First-principles data

| Crystal | Space group | System | Method | Mean electron effective mass [m_e] |
|---|---|---|---|---|
| Zn3Be2S3Te2 | R3m, rhombohedral | +5.4% shear, axes [0001] and [1-100] | r2SCAN+SOC | 0.23 |